Calculated properties

Q: What does r²SCAN give for MgPtCuZn in F-43m, #216?
A: The imaginary part of the dielectric constant due to interband transitions at 3 eV is 8.0 and the imaginary part of the dielectric constant due to interband transitions at 5 eV is 4.5.

Q: What does r2SCAN+rVV10 give for K3Ga2As2 in Immm, #71?
A: The imaginary part of the dielectric constant due to interband transitions at 3 eV is 7.3 and the imaginary part of the dielectric constant due to interband transitions at 5 eV is 6.0.

Task: estimate the r²SCAN result for MgCo6Ge6 in P6/mmm, #191.
Answer: imaginary part of the dielectric constant due to interband transitions at 3 eV 12 and imaginary part of the dielectric constant due to interband transitions at 5 eV 17

Q: What does r²SCAN give for Cs4AuSe in I41/amd, #141?
A: The imaginary part of the dielectric constant due to interband transitions at 0.5 eV is 14, the imaginary part of the dielectric constant due to interband transitions at 0.75 eV is 2.5, the imaginary part of the dielectric constant due to interband transitions at 1 eV is 1.4, the imaginary part of the dielectric constant due to interband transitions at 1.25 eV is 1.4, the imaginary part of the dielectric constant due to interband transitions at 1.5 eV is 0.56 and the imaginary part of the dielectric constant due to interband transitions at 2 eV is 0.21.